Computed values

r2SCAN meta-GGA gives a Zn atom (bonded to 5 O; 2.72 Å from the defect) at an O vacancy holding one H (charge -1; as H on metal; the missing O was bonded to 2 In and 1 Zn; nearest metals In at 1.8 Å, In at 1.9 Å, Zn at 2.2 Å, Ga at 2.8 Å and Ga at 3.0 Å) in amorphous InGaZnO4 (remark: such values missed their lab check; a learned potential made the glass; the structure isn't a minimum in HSE06; it may ionize in a larger cell; metals trap two of the electrons, and in HSE06 such forms are almost never as stable as charge +1) a ⁶⁷Zn NMR quadrupolar coupling parameter C_Q of 11.9 MHz and an EFG asymmetry parameter η of 0.87.